Computed values

Calculations on Ga2Zn5Au (Cm, #8) with r2SCAN meta-GGA yield a unscreened plasma energy of free electrons of 7.08 eV, a least unscreened plasma energy over polarisations of 5.80 eV, a lowest plasmon of 12.67 eV, a plasmonic quality −ε1/ε2 at 633 nm of 0.52, a sunlight absorbed by an opaque piece of 24 % and a daylight through a 10 nm film of 14 %.